DFT results

cubic ZrFeCo₄ (No. 216), -1.2% isotropic strain within the (001) plane by HSE06 hybrid DFT -> computed band gap 0.00 eV
monoclinic C₂H₆Cd (No. 14) by HSE06+D3 -> computed band gap 4.84 eV
triclinic MnGa₂S₂Se₂ (No. 1) by HSE06 hybrid DFT -> computed band gap 2.81 eV
CTe2 (P42/mnm) by DD-r2SCANH -> computed band gap 2.25 eV
cubic Ag (No. 229) by r2SCAN meta-GGA -> computed band gap 0.00 eV; vs experimental value: Ag (Fm-3m): band gap = 0 eV (a metal, no gap)
trigonal ordered In₀.₂₅Ga₀.₇₅P (No. 156) by HSEsol -> computed band gap 1.66 eV
C18H4F4N4S4 (P-1), at 3 GPa by HSE06+D3 -> computed band gap 1.65 eV
tetragonal AlW₄Mo₅ (No. 123) by LAK -> computed band gap 0.00 eV
tetragonal ordered Hf₀.₇₅Zr₀.₂₅O₂ (No. 121), +2% isotropic strain within the (001) plane by DFT (PBEsol) -> computed band gap 4.00 eV
tetragonal CaAg₂O₄ (No. 88) by optPBE-vdW -> computed band gap 0.95 eV
Mg3Cd3S4Se2 (P3m1) by HSE06 hybrid DFT -> computed band gap 2.36 eV
orthorhombic Co₃Se₂ (No. 63) by PBEsol+DMFT -> computed band gap 0.00 eV